Computed values

Na2CsNbO4 (I-42m) ((001) biaxial strain, ε = -3%) was studied in LDA, where its energy relative to the unstrained cell equals 10.62 meV/atom and its mean in-plane stress, positive in tension equals -3.370 GPa.